First-principles data

[HSE06 (on a learned potential's structures, which DFT didn't relax again where its forces were small, with any size correction from that potential's own relaxations, and in HSE06's lattice)] ZnAl2O4 spinel, ion: Zn, by: vacancy, directions: 1 (remark: here with no correction for the supercell's size): HSE06 migration energy for vacancy-mediated Zn diffusion along the most favorable pathway = 0.71 eV